Computed values

Formula; System; Functional; Remark; Result
clean adatom-covered Ge(111)-(2×2) surface; "reaction AsH2C(CH3)3(g) → AsHC(CH3)3* + H* (dissociative adsorption; AsHC(CH3)3 goes to the Ge rest atom and H to the Ge adatom) at an adatom and the nearest rest atom (bare Ge and bare Ge), A = 1.66 nm² per surface cell"; HSE06-D3(BJ)//r²SCAN+rVV10; r2SCAN+rVV10 missed its lab check on barriers; "activation energy from the adsorbed state 0.23 eV; transition state energy with respect to the isolated reactants -0.61 eV; energy barrier of the reverse step 0.91 eV; overall activation energy, largest rise from any state to a later one 0.23 eV"
reaction IrCp(CO)2* + H* → Ir(CO)2* + CpH* on Ir(100); -; harmonic transition-state theory on RPBE//rev-vdW-DF2; "the path may rise further; only an estimate, as no saddle converged"; log10 of the reverse rate coefficient in s⁻¹ per surface site at 300 °C, for unit coverages of the reacting species 0.9
product complex of the gas-phase protolysis Hf(N(CH3)2)3Cp + CH3OH → Hf(N(CH3)2)2(CH3O)Cp + HN(CH3)2; singlet state; PW6B95-D3(BJ)//ωB97X-D3(BJ); not checked against measurements; enthalpy relative to the separated reactants at 298 K -107.7 kJ/mol
N2O(a) → N2(a) + O(a) on the Mo(110) surface with a preadsorbed oxygen density of 10.7 atoms/nm²; in-plane cell area 1.12 nm²; r²SCAN+rVV10//rev-vdW-DF2; "the same calculation in rev-vdW-DF2 missed its lab check on clean surfaces' barriers; the layer rearranges into a higher form than its reference, and a lower one may exist; an adsorbed state may be short-lived; it may split as it lands; the layer has a lower arrangement that the search missed"; forward barrier E_a,fwd, referenced to the adsorbed reactant 0.16 eV
interstitial H in amorphous In-Ga-Zn-O with an In:Ga:Zn atomic ratio of 1:4:1; model 8 (174 atoms/cell); HISS + transition-state theory with r²SCAN prefactors; "a learned potential made the glass; the activation energy is too high, to judge by measurements"; log10 of the diffusion pre-exponential factor D_0 in cm²/s, charge state +1, 100 to 400 °C -0.7
amorphous In-Ga-Zn oxide (In:Ga:Zn = 1:2:1); "Ga atom (bonded to 4 O; to 5 O without the defect; 2.10 Å from the defect) at an O vacancy (charge +2; the missing O was bonded to 2 Ga and 2 Zn; nearest metals Ga at 2.1 Å, Zn at 2.2 Å, Zn at 2.5 Å, Ga at 2.6 Å and Ga at 3.4 Å)"; HSE06 on r²SCAN geometries; "such values missed their lab check; a learned potential made the glass"; quadrupole interaction constant C_Q of the ⁷¹Ga nucleus 23.0 MHz
gas-phase reaction of VCl4 with CH3CH(CH3)OH to form V(CH3CH(CH3)O)Cl3 by proton transfer and HCl elimination; -; PBE0-D3(BJ)//ωB97X-D3(BJ); the same calculation in ωB97M-V missed its lab check on activation energies; enthalpy of activation at 298 K (doublet pathway, from separated reactants) -0.5 kJ/mol
monoclinic Ga2O3; V_O–Ca_Ga pair, charge +3, spin 1, on the Ga site with 4 O at a mean 1.84 Å and the O site with 3 Ga at a mean 1.91 Å, about C1 symmetry, nucleus: O with 3 Ga at 1.85 to 1.98 Å, 2.59 Å from the atom with the most spin; hybrid DFT (HSE06); -; "smallest-magnitude principal value of the ¹⁷O hyperfine tensor -2.74 MHz; oxygen-17 hyperfine interaction tensor eigenvalue with the middle absolute value -2.85 MHz; oxygen-17 hyperfine interaction tensor eigenvalue farthest from zero -30.5 MHz; core correction A_1c to the ¹⁷O Fermi-contact hyperfine coupling 7.78 MHz"